DFT results

| Formula | Symmetry | Method | Remark | Result |
|---|---|---|---|---|
| CaPt3As | I4mm | r2SCAN | - | mean atomic volume 18.4 Å³/atom |
| KN₃ | C2/m, no. 12 | r2SCAN | - | ΔE vs. competing phases 23 meV atom⁻¹ |
| NaInSnTe₄ | I4̄, no. 82 | r2SCAN | - | density 4.67 g/cc; ΔE vs. competing phases 7 meV atom⁻¹; cohesive energy 2.76 eV atom⁻¹ |
| ScNb₂C₂ | R3̄m, no. 166 | r2SCAN | - | magnetization M 0.00 μ_B/atom |
| SrHgSn | P6₃mc, no. 186 | r2SCAN+rVV10 | - | mean atomic volume 28.5 Å³/atom |
| Na2LuScO4 | P2/m | HSE06 | without LO-TO splitting | maximum zone-center phonon frequency (no LO-TO splitting) 561 cm⁻¹ |
| LiCdInS₂ | P3m1, no. 156 | PBEsol | - | formation energy from the elements -0.75 eV atom⁻¹ |
| Mg2Al3Ge4 | P-3m1 | r2SCAN | - | formation energy from the elements 0.12 eV atom⁻¹ |
| RbB2F7 | P2 | r2SCAN+rVV10 | - | mean atomic volume 15.4 Å³/atom |
| tetragonal PdO | P42/mmc | HSE06 | - | magnetization M 0.00 μ_B/atom |
| BaBeCl4 | I41/a | r2SCAN+rVV10 | - | mean atomic volume 25.1 Å³/atom |
| zinc blende RuC | - | PBEsol | - | PBEsol (∂P/∂T)_V at 300 K 1.72 MPa/K; magnitude of the PBEsol mean coefficient of linear thermal expansion α_L at 300 K 2.1 10⁻⁶/K |